DFT results

According to HSE06 hybrid DFT, Cl substituting for S in Na2HSI (P21/m) (1 in 8) has a calculated widest DOS gap near the Fermi level EF of 2.567 eV, a calculated energy gap between occupied and unoccupied states of 2.567 eV and a net spin magnetic moment per cell of 1 Bohr magnetons. At the rVV10 level, a neutral Te vacancy (site 2 of 3) in Sb3AsTe3 (C2/m) (42-atom cell) shows a density of states within about 0.4 eV of the Fermi energy of 0.266 states/eV per atom. According to HSE06 hybrid DFT, the (111) surface of CdO (Pm-3n) (5.4 Å film) has an ionization potential of 6.5 eV. According to MACE-MPA-0 (machine-learned potential), MnCoCdSi (P4mm) (remark: without LO-TO splitting) has a highest Γ-point phonon frequency of 298 cm⁻¹. According to r2SCAN meta-GGA, the (010) surface of TaVGe (Pnma) (3.4 Å film) has a density of states within about 0.2 eV of the Fermi energy of 0.804 states/eV per atom. According to r²SCAN+D3(BJ), RbAg2Cl3 (Immm) has a V/N of 26 A^3/atom. At the PBEsol0 level, the point defect Bi_Nb in KNbO3 (Pm) (1 out of 6) (remark: doubtful: the cell isn't fully relaxed) shows a calculated widest DOS gap near the Fermi level EF of 3.947 eV and a calculated energy gap between occupied and unoccupied states of 3.947 eV. According to CHGNet 0.3.0 (machine-learned potential), the (001) facet of Rb2TcBr2I4 (C2/m) (film thickness 6.3 Å) (remark: doubtful: a label or description may not fit the structure that was computed) has a surface energy γ of 0.0 J/m^2. As measured, AlP (zincblende, F-43m) has a band gap of 2.42 eV (300 K, indirect). According to HSE12, NiAs-type AlP (P63/mmc) has a calculated Eg of 0.0 eV. At the MACE-MPA-0 (machine-learned potential) level, a neutral Ga vacancy in Pd4GaAl3 (R3) (32-atom cell, from the pure elements) shows a defect formation enthalpy ΔHf of 1.9 eV. According to r2SCAN meta-GGA, the (0001) facet of Mg2PdAl (P63/mmc) (film thickness 12.9 Å) has a vacuum work function of 3.1 eV. At the r2SCAN meta-GGA level, the point defect Sc_Hf in HfRh3B (Pm-3m) (1 out of 7) shows an energy of substitution of -0.3 eV.